HSE06 hybrid DFT gives an interstitial Mg atom in triclinic ordered GeSe0.75S0.25 [P-1, triclinic] (ordered phase of the alloy) (remark: the guest may have taken a host atom's site) a closest magnesium–sulfur distance, charge state 0 of 2.38 Å.